DFT results

Q: What does HSE06 give for a (001) slab of YTiF6 (Fm-3m, no. 225) (12.4 Å thick film)?
A: The largest spin moment on one atom is 0.792 μB.